1. RuP3 (P-1), small electron polaron: r2SCAN (remark: no self-trapped carrier was found) trapping energy 0.00 eV
2. AgIn5Se8 (P-42m), self-trapped electron: r2SCAN+rVV10 (remark: no self-trapped carrier was found) trapping energy 0.00 eV
3. alpha-La2WO6, small electron polaron: r2SCAN trapping energy 0.62 eV, level below conduction band 1.60 eV, distortion energy 0.98 eV, hopping barrier 0.24 eV
4. NdEr3S6 (P21/m), self-trapped hole: r2SCAN (remark: no self-trapped carrier was found) trapping energy 0.00 eV
5. TiF4 (Pnma), self-trapped electron: r2SCAN+rVV10 trapping energy 1.07 eV, level below conduction band 2.47 eV, distortion energy 1.40 eV, hopping barrier 0.31 eV
6. In2AsP (P-4m2), small electron polaron: r2SCAN+rVV10 (remark: no self-trapped carrier was found) trapping energy 0.00 eV
7. V2O3(SeO4)2 (C2/c), self-trapped hole: r2SCAN trapping energy 0.67 eV, level above valence band 1.78 eV, distortion energy 1.11 eV, hopping barrier 0.43 eV
8. Li4GeO4 (Cmcm), small electron polaron: r2SCAN trapping energy 0.39 eV, level below conduction band 2.56 eV, distortion energy 2.17 eV, hopping barrier 0.39 eV
9. Ba2CaPd3O6 (Fmmm), self-trapped hole: r2SCAN trapping energy 0.30 eV, level above valence band 0.73 eV, distortion energy 0.43 eV
10. Ca2Pb (Pnma), hole self-trapping: r2SCAN (remark: no self-trapped carrier was found) trapping energy 0.00 eV
11. cubic Hf3N4, hole self-trapping: r2SCAN (remark: no self-trapped carrier was found) trapping energy 0.00 eV
12. Ba2CaF6 (Immm), hole self-trapping: r2SCAN trapping energy 2.13 eV, level above valence band 4.73 eV, distortion energy 2.60 eV
13. ZrSi2O6 (C2/c), small electron polaron: r2SCAN trapping energy 0.96 eV, level below conduction band 2.25 eV, distortion energy 1.29 eV, hopping barrier 0.10 eV
14. orpiment (As2S3) (P21/c), hole self-trapping: r2SCAN+rVV10 (remark: no self-trapped carrier was found) trapping energy 0.00 eV
15. BaSi2O5 (C2/c), hole self-trapping: r2SCAN trapping energy 1.19 eV, level above valence band 3.04 eV, distortion energy 1.85 eV, hopping barrier 0.54 eV
16. Ga4TiO8 (C2/m), self-trapped electron: r2SCAN trapping energy 0.54 eV, level below conduction band 1.39 eV, distortion energy 0.85 eV
17. kappa-Al2O3, small electron polaron: r2SCAN (remark: no self-trapped carrier was found) trapping energy 0.00 eV
18. BeP2 (C2/c), hole self-trapping: r2SCAN (remark: no self-trapped carrier was found) trapping energy 0.00 eV
19. Bi4In2S9 (P-3c1), self-trapped hole: r2SCAN+rVV10 (remark: no self-trapped carrier was found) trapping energy 0.00 eV
20. huntite CaMg3(CO3)4, small electron polaron: r2SCAN trapping energy 1.60 eV, level below conduction band 4.19 eV, distortion energy 2.59 eV, hopping barrier 0.84 eV
21. BeCN2 (I-42d), self-trapped hole: r2SCAN trapping energy 0.51 eV, level above valence band 1.90 eV, distortion energy 1.39 eV
22. La3CuGeS7 (P63), self-trapped electron: r2SCAN trapping energy 0.11 eV, level below conduction band 0.72 eV, distortion energy 0.61 eV
23. Mg2Ga2SeS4 (P-3m1), small electron polaron: r2SCAN+rVV10 (remark: no self-trapped carrier was found) trapping energy 0.00 eV
24. CuPt-ordered GaAlAs2, small electron polaron: r2SCAN (remark: no self-trapped carrier was found) trapping energy 0.00 eV
25. BaAgAs (P63/mmc), self-trapped hole: r2SCAN+rVV10 (remark: no self-trapped carrier was found) trapping energy 0.00 eV
26. SrBe3O4 (P-62c), hole self-trapping: r2SCAN trapping energy 0.70 eV, level above valence band 1.87 eV, distortion energy 1.17 eV, hopping barrier 0.17 eV
27. stannite CuZn2GaSe4 (I-42m), self-trapped electron: r2SCAN (remark: no self-trapped carrier was found) trapping energy 0.00 eV
28. ErMoO4F (P21/c), small electron polaron: r2SCAN trapping energy 0.85 eV, level below conduction band 1.96 eV, distortion energy 1.11 eV, hopping barrier 0.38 eV
29. Cu2ZnSiSe2S2 (C2), self-trapped hole: r2SCAN (remark: no self-trapped carrier was found) trapping energy 0.00 eV
30. CdSnAsP (I212121), hole self-trapping: r2SCAN+rVV10 (remark: no self-trapped carrier was found) trapping energy 0.00 eV
31. HgP2 (Pna21), self-trapped electron: r2SCAN (remark: no self-trapped carrier was found) trapping energy 0.00 eV
32. BeGeN2 (Pna21), self-trapped electron: r2SCAN (remark: no self-trapped carrier was found) trapping energy 0.00 eV